First-principles data

crystal; symmetry; case; functional; remark; ⁶⁹Ga quadrupole coupling constant [MHz]; integrated spin magnetization in the atom's Voronoi volume [electrons]
wurtzite GaN; P63mc; B on Ga's site next to Fe on Ga's site, charge +1, spin 3, about C1 symmetry, nucleus: Ga with 4 N at 1.95 to 1.96 Å, 3.23 Å from the atom with the most spin; PBEsol on HSE06 geometries; "a state with opposed spins is lower; not HSE06's ground state"; -2.68; 0.015
β-Ga2O3; C2/m; Cd at the Ga position (CdGa), charge 0, spin 1/2, on the Ga site with 6 O at a mean 2.00 Å, about C1 symmetry, nucleus: Ga with 4 O at 1.82 to 1.88 Å, 1.88 Å from the atom with the most spin; PBEsol on HSE06 geometries; -; 14.2; -0.001